Simulation summary

| Crystal | Space group | Functional | Calculated minimum direct energy gap [eV] |
|---|---|---|---|
| In₂WN₄ (indium tungsten nitride) | Pnma | r2SCAN meta-GGA | 2.16 |
| Ga2SiO5 | P-1 | r2SCAN+rVV10 | 4.56 |
| CdBi₂O₂F₄ | I4mm | HSE06 hybrid DFT | 3.80 |
| PdIn2SiSe6 | P-1 | r2SCAN+rVV10 | 0.92 |
| BaMnO₃ (barium manganese oxide) | P6̄m2 | HSE06 hybrid DFT | 3.53 |
| Li9Ca2MgOF13 | I4/mmm | HSE06 hybrid DFT | 5.87 |
| YMo₂N₅ (yttrium molybdenum nitride) | C2 | r2SCAN meta-GGA | 2.04 |
| MgTcO₃ (magnesium technetium oxide) | R3c | HSE06 hybrid DFT | 2.95 |